compound; system; method; remark; density of atomic contacts across the interface between film-side O and electrode-side Ti [per nm²]; minimum O(film)–Ti(electrode) interatomic distance d_min [Å]; mean separation of film O and electrode Ti atoms in contact across the interface [Å]; density of atomic contacts across the interface between film-side Hf and electrode-side Ti [per nm²]; minimum Hf(film)–Ti(electrode) interatomic distance d_min [Å]; mean separation of film Hf and electrode Ti atoms in contact across the interface [Å]
short-circuited TiN(111)/Pca2_1-Hf₀.₅Zr₀.₅O₂(001)/TiN(111) heterostructure with each electrode terminated by its Ti plane; 8 cation planes thick, ordered alloy, rock-salt TiN strained to fit the film, single domain, polarization counted from cubic fluorite, with Al in place of all the outermost cations and 1/2 O removed for each outermost cation at its top interface, polarized away from the top interface, at the interface that the polarization points toward; r²SCAN+rVV10; "not checked against measurements; the film became distorted at an interface; the film reconstructed here"; 22.7; 2.08; 2.18; 12.6; 2.88; 3.28